DFT results

dizirconium silicide [I4/mcm], zirconium on the silicon site
functional: RPBE + dilute-defect thermodynamics
remark: not checked against measurements
effective defect formation energy E_f,eff from the local Arrhenius slope of concentration at 300 °C, stoichiometric compound: 3.19 eV
effective defect formation energy E_f,eff from the local Arrhenius slope of concentration at 300 °C, off-stoichiometric with 0.2 at.% excess Si: 5.49 eV
effective defect formation energy E_f,eff from the local Arrhenius slope of concentration at 300 °C, off-stoichiometric with 0.2 at.% excess Zr: 0.00 eV

Zr3Al [Pm-3m], Zr_Al–Al_i complex, lowest such form found
functional: PBEsol + dilute-defect thermodynamics
remark: not checked against measurements
effective defect formation energy E_f,eff from the local Arrhenius slope of concentration at 300 °C, stoichiometric compound: 4.35 eV
effective defect formation energy E_f,eff from the local Arrhenius slope of concentration at 300 °C, off-stoichiometric with 0.2 at.% excess Al: 4.57 eV
effective defect formation energy E_f,eff from the local Arrhenius slope of concentration at 300 °C, off-stoichiometric with 0.2 at.% excess Zr: 4.13 eV

YSi [Cmcm], interstitial Y, in an open site, not as a dumbbell, lowest such form found
functional: RPBE + dilute-defect thermodynamics
remark: not checked against measurements
effective defect formation energy E_f,eff from the local Arrhenius slope of concentration at 300 °C, stoichiometric compound: 6.42 eV
effective defect formation energy E_f,eff from the local Arrhenius slope of concentration at 300 °C, off-stoichiometric with 0.2 at.% excess Si: 7.68 eV
effective defect formation energy E_f,eff from the local Arrhenius slope of concentration at 300 °C, off-stoichiometric with 0.2 at.% excess Y: 4.50 eV

purple gold [Fm-3m], native gold interstitial, in an open site, not as a dumbbell, lowest such form found
functional: r2SCAN + dilute-defect thermodynamics
remark: not checked against measurements
effective defect formation energy E_f,eff from the local Arrhenius slope of concentration at 300 °C, stoichiometric compound: 1.48 eV
effective defect formation energy E_f,eff from the local Arrhenius slope of concentration at 300 °C, off-stoichiometric with 0.2 at.% excess Al: 2.42 eV
effective defect formation energy E_f,eff from the local Arrhenius slope of concentration at 300 °C, off-stoichiometric with 0.2 at.% excess Au: 0.54 eV